## step in which adsorbed CH$_3$C(CH)C(CH$_2$)(CH$_3$)O and adsorbed O react to give adsorbed CH$_3$C(C)C(CH$_2$)(CH$_3$)O and adsorbed OH on Ru(0001)
r2SCAN+rVV10//rev-vdW-DF2 results
remark: the same calculation in rev-vdW-DF2 missed its lab check
activation barrier with respect to the separately adsorbed reactants: 1.49 eV